DFT results

Crystal  Symmetry  System  Functional  Result
Al3NiPtRu  No. 99  lead substituting for platinum (PbPt), 1 in 4  r2SCAN  density of states within about 0.4 eV of the Fermi level 0.353 states/eV per atom
PtTiTe4  No. 164  antimony substituting for platinum (SbPt), 1 in 4  rVV10  density of states within about 0.4 eV of the Fermi level 0.583 states/eV per atom
In5S7  No. 12  -  HSE06  density of states within about 0.4 eV of the Fermi level 0.115 states/eV per atom
Al11Sr3  No. 71  neutral aluminum vacancy defect (VAl) (6-fold site), 42-atom cell  BEEF-vdW  density of states within about 0.4 eV of the Fermi level 0.392 states/eV per atom
Sr2Cu6As5  I4/mmm  -  PBEsol  density of states within about 0.4 eV of the Fermi level 0.310 states/eV per atom
MgY2Rh  P4/mmm  -  HSEsol  density of states within about 0.4 eV of the Fermi level 0.586 states/eV per atom
Zr7CN6  No. 12  neutral nitrogen vacancy defect (VN) (site 1 of 3), 42-atom cell  SOGGA  density of states within about 0.4 eV of the Fermi level 0.322 states/eV per atom
MgPt4Ni4  I4/mmm  -  vdW-DF2  density of states within about 0.4 eV of the Fermi level 1.446 states/eV per atom; spin polarisation near the Fermi level -28.59 %; largest spin moment on one atom 0.506 μB